Simulation summary

Calculations on Al(N(CH₃)₂)* → Al* + N(CH₃)₂* on Al-terminated Ni₂Al₃(10-11) with r2SCAN+rVV10//rev-vdW-DF2 (remark: this method puts whole depositions too far uphill) yield a reaction energy for separately adsorbed reactants and products of -0.48 eV.
With r2SCAN molecular dynamics, we obtain for one impact of a neutral 25 eV Ar atom on (0001) surface of β-Si₃N₄ bearing 6.0 OH and 6.0 NH per nm² (normal incidence, trajectory passing 1.51 Å from a H atom 1.1 Å above the top and 0.44 Å from a H atom 0.5 Å above the top, slab at 0 K, depth measured down from the host's highest atom, negative above it) (remark: one trajectory, not a mean) a projectile's kinetic energy 1.2 fs into the simulation of 25.03 eV, a projectile's kinetic energy 7.1 fs into the simulation of 24.92 eV, a projectile's kinetic energy 13 fs into the simulation of 23.95 eV, a projectile's kinetic energy 19 fs into the simulation of 19.30 eV, a projectile's kinetic energy 24.9 fs into the simulation of 10.76 eV and a projectile's kinetic energy 26.6 fs into the simulation of 8.64 eV.
Calculations on an O atom (bonded to 3 Ga; 3.63 Å from the defect) at interstitial H (charge -1; as a hydroxyl; nearest metals Ga at 2.3 Å, Ga at 2.5 Å, Ga at 2.6 Å, Ga at 2.7 Å and Ga at 2.7 Å) in amorphous In-Ga oxide (In:Ga = 1:5) with LAK on r2SCAN geometries (remark: such values missed their lab check; a learned potential made the glass; metals trap two of the electrons, and in HSE06 such forms are almost never as stable as charge +1; includes a lasting rearrangement of the glass) yield a C_Q (e²qQ/h) of ¹⁷O of 6.70 MHz.
Calculations on niobium trialuminide [I4/mmm, tetragonal] (D0₂₂, uniaxial tension along [111], other stresses relaxed) with PBEsol yield a σ_true (tension, ε = 1%) of 2.54 GPa, a σ_true (tension, ε = 2.5%) of 6.06 GPa, a σ_true (tension, ε = 5%) of 11.1 GPa, a σ_true (tension, ε = 7.5%) of 15.3 GPa, a σ_true (tension, ε = 10%) of 18.4 GPa and a σ_true (tension, ε = 12.5%) of 20.6 GPa.